Calculated properties

r2SCAN predicts that ScCoSn [P4/nmm] has a magnetic moment per atom of 0.0 μB per atom. r2SCAN gives BaSn₂AsN [P3m1] a formation energy from the elements of -0.3 eV/atom. r²SCAN+rVV10 predicts that the xenotime yttrium phosphate (100) surface has an ionization potential (IP) of 7.6 eV. r2SCAN gives ZnHf2O5 [Cc] a ρ of 8.32 g/cm^3, a formation energy ΔEcp relative to the most competing phases of 80 meV/atom and a cohesive energy of the solid of 6.73 eV/atom. r2SCAN predicts that Cu2Zr2O5 [P-1] has a volume of 12 Å³ per atom. r²SCAN+rVV10 predicts that AuSbO [P21/c] has a volume of 19 Å³ per atom. r²SCAN+rVV10 gives YbYI₅ [Cmcm] a calculated energy gap of 0.0 eV. r2SCAN gives MnBe3 [R-3m] a magnetic moment per atom of 0.0 μB per atom. a learned potential, harmonic, on a structure that the potential relaxed and DFT didn't predicts that As2Se3 [C2/m] has a minimum optical mode frequency at Γ from a machine-learning force field (MLFF, imaginary modes negative) of 46 cm^-1, a MLIP highest zone-center phonon frequency without the non-analytical correction of 254 cm^-1, a lowest cell-doubling zone-boundary phonon frequency (MLIP, imaginary modes shown as negative) of 26 cm^-1, a MLIP minimum phonon frequency ω_min (negative if imaginary, otherwise 0) of 0 cm^-1, a highest phonon frequency from a machine-learned interatomic potential of 302 cm^-1 and a first moment of the normalised phonon DOS from a machine-learned potential of 136 cm^-1. r2SCAN gives Ti2Zn3Ge [Cmcm] a formation energy from the elements of -0.4 eV/atom. r2SCAN predicts that the (01-12) surface of Nb15Al3Sn2 [R32] has a surface formation energy of 2.0 J/m2. r²SCAN+U predicts that AgMnF₆ [P1̄] has an E(trial's own order) − E(lowest order found, collinear or not) of 0.0 meV per magnetic atom, an energy lowering due to spin noncollinearity with the structure frozen of 0.0 meV per magnetic atom, an energy lowering from the most stable collinear to a non-collinear spin structure of 0.0 meV per magnetic atom, an E(lowest coplanar or collinear) − E(noncoplanar) of 0.0 meV per magnetic atom, a stabilization energy of the lowest collinear or noncollinear state relative to the ferromagnet of 18 meV per magnetic atom and a magnetisation with non-collinear order allowed of 0.23 T. r²SCAN+rVV10 predicts that silicon ditelluride (SiTe₂) [Cmmm] (no spin) has a calculated energy gap of 0.0 eV. r2SCAN predicts that Sr₅PtC₂S₂ [Cmcm] has a volume of 28 Å³ per atom. r2SCAN gives Zn2BeN2 [P63/mmc] a modulus of rigidity (G) of 98 GPa and a modulus of elasticity of 246 GPa. r2SCAN gives Pt₃C [C2/m] (no spin) a formation energy from the elements of 0.1 eV/atom. r2SCAN predicts that SrNb₂ [P2₁/m] has a magnetic moment per atom of 0.0 μB per atom. r²SCAN+U gives LaMnHfO₅ [Pna2₁] a maximum magnetic moment on an individual atom of 3.34 μB, a saturation magnetic polarisation Js of 0.00 T and an E(lowest non-FM order) − E(FM) of -4 meV per magnetic atom. r2SCAN predicts that Zr₃Ti₂Mn₃ [R3m] has a ρ of 6.12 g/cm^3, a formation energy ΔEcp relative to the most competing phases of 28 meV/atom, a cohesive energy of the solid of 4.58 eV/atom and a Fermi-level density of states of 0.83 per eV per atom. r²SCAN+rVV10 gives Bi₂PtO₆ [P312] a volume of 14 Å³ per atom. r²SCAN+DMFT on the frontier bands at 600 K, paramagnetic predicts that zircon-type yttrium chromate(V) (bands: r2scan, kelvin: 600) has a paramagnetic band gap from DMFT on the frontier bands of 2.7 eV and a long-lived local moment from DMFT on the frontier bands of 1 μB. r²SCAN+rVV10 gives MgSb₂SiTe₆ [P1̄] (no spin) a calculated minimum direct band gap of 1.11 eV. r2SCAN predicts that dicobalt nitride (Co₂N) [Cmmm] has a maximum magnetic moment on an individual atom of 1.57 μB, a saturation magnetic polarisation Js of 1.25 T, a magnitude of the spin polarisation P at the Fermi energy of 45 % and an E(lowest non-FM order) − E(FM) of 16 meV per magnetic atom. r2SCAN predicts that W₃Be₄B₄ [Immm] has a ρ of 10.83 g/cm^3, a cohesive energy of the solid of 6.00 eV/atom and a Fermi-level density of states of 0.32 per eV per atom.